Calculated properties

Calculations on a surface Ta atom (bonded to 5 N, and to O of the adsorbate; 0.7 Å below the adsorbate-free surface's top heavy atom; one of 2 alike) beside intact adsorbed acetylacetone (enol) on clean (100) facet of the cubic polymorph of TaN (distorted structure) (surface coverage 0.65 nm⁻²) with PBEsol ΔSCF on r2SCAN+rVV10 geometries (remark: its lab check passed, but had no case like this; the thin slab distorts; the surface is metastable, as it has a lower form; the slab is probably too thin, so it may be 0.4 eV off; its calibration, in a metal, may not carry over; at best metastable, as a reacted form is lower) yield a BE(Ta 4f7/2) relative to the Fermi edge with single-line experimental calibration of 23.93 eV.